{"formula": "Ca2AuO2Cl", "sg": "R-3m", "case": "+2% biaxial strain in the (0001) plane, other dimensions held", "xc": "DFT-r2SCAN", "E_strained − E_unstrained [meV/atom]": 7.113, "average in-plane stress (σxx + σyy)/2 (tensile > 0) [GPa]": 2.892}
{"formula": "V5WFe4", "sg": "P4/mmm, tetragonal", "xc": "DFT-PBEsol", "frequency of the lowest Γ-point optical mode (negative values denote imaginary frequencies) [1/cm]": 60.07}